DFT results

1. perovskite SrTiO3 with 1 Bi for Sr and 1 Li for Sr in 8 formula units, lowest arrangement found, stress-free, space group P4mm, pseudocubic axes a ≤ b ≤ c: DFT-PBEsol (remark: the same calculation in r2SCAN+rVV10 missed its lab check; the cell is polar, so this may be a frozen ferroelectric's response; omits the quantum motion that keeps real SrTiO3 non-polar) soft-mode frequency along a 115 cm-1, soft-mode frequency along b 115 cm-1, soft-mode frequency along c 73 cm-1, soft-mode share of the ionic permittivity along a 0.10, soft-mode share of the ionic permittivity along b 0.10, soft-mode share of the ionic permittivity along c 0.12
2. (001) SrO/BaO superlattice in the rock-salt structure, cation planes per layer: 2 and 2 alternating, stress: 0, space group: P4/nmm, axes: pseudocubic, a ≤ b: DFT-PBEsol (remark: the same calculation in r2SCAN+rVV10 missed its lab check) soft-mode frequency along a 126 cm-1, soft-mode frequency along b 126 cm-1, soft-mode frequency along c 116 cm-1, soft-mode share of the ionic permittivity along a 0.81, soft-mode share of the ionic permittivity along b 0.81, soft-mode share of the ionic permittivity along c 0.68